- ErCrB4 (space group Pbam): r2SCAN meta-GGA V/N 10 Å^3/atom
- CsLuGeS3 (space group P21/m): HSE06 hybrid DFT computed electronic band gap 1.8 eV